Calculated properties

crystal & case & theory & remark & quadrupole coupling eQVzz/h of ⁹¹Zr [MHz] & field-gradient asymmetry η \\
\hline
baddeleyite (ZrO₂) & Nb atom occupying a Zr lattice site complexed with a N atom occupying an O lattice site (NbZr–NO), charge -1, spin 1/2, on the O site with 4 Zr at a mean 2.21 Å, about C1 symmetry, nucleus: Zr with 6 O at 2.07 to 2.31 Å and 1 N at 2.19 Å, 3.34 Å from the atom with the most spin & HSE06 & not checked against measurements & 32.3 & 0.88 \\